First-principles data

| formula | symmetry | theory | shear modulus [GPa] | Young's modulus [GPa] | Poisson ratio | density [g/cm³] | hydrostatic bulk modulus [GPa] | universal anisotropy index |
|---|---|---|---|---|---|---|---|---|
| Y12InAl7 | I4/mcm | r2SCAN meta-GGA | 40.7 | 99.2 | 0.22 | 4.24 | 58.9 | 0.10 |
| perovskite NdRhO3 | Pnma | r2SCAN meta-GGA | 70.5 | 189 | 0.34 | 8.05 | 199 | 1.0 |
| triclinic C14H6Cl2CuN2O8 | P-1 | r2SCAN+rVV10 | 5.2 | 13.9 | 0.35 | 1.95 | 14.1 | 5.8 |
| hexagonal Y6MnAs2 | P-62m | r2SCAN+rVV10 | 40.7 | 101 | 0.24 | 5.34 | 62.8 | 0.22 |
| rhombohedral La2SbSe | R-3m | r2SCAN+rVV10 | 36.0 | 91.3 | 0.27 | 6.33 | 65.2 | 1.9 |
| triclinic CaNi2O4 | P-1 | r2SCAN+U | 71.6 | 179 | 0.25 | 4.63 | 115 | 0.74 |
| orthorhombic Y2Cu5Al5 | Pmmm | r2SCAN meta-GGA | 76.7 | 187 | 0.22 | 5.44 | 111 | 0.07 |
| Gd2MoO3(SeO3)3 | P-1 | r2SCAN meta-GGA | 37.6 | 97.2 | 0.29 | 5.73 | 76.9 | 1.4 |
| cubic ScMg3 | Fm-3m | r2SCAN meta-GGA | 31.5 | 76.9 | 0.22 | 2.18 | 46.1 | 2.6 |
| rhombohedral CsZr2(AsO4)3 | R-3c | r2SCAN meta-GGA | 41.0 | 107 | 0.30 | 4.09 | 84.1 | 1.4 |
| La2RuCu3Sn4 | P-4m2 | r2SCAN meta-GGA | 33.2 | 88.6 | 0.33 | 8.00 | 88.9 | 0.16 |